First-principles data

With HSE06 hybrid DFT, we obtain for In6PSb5 in C222 (at 2 GPa) a calculated band gap of 0.57 eV.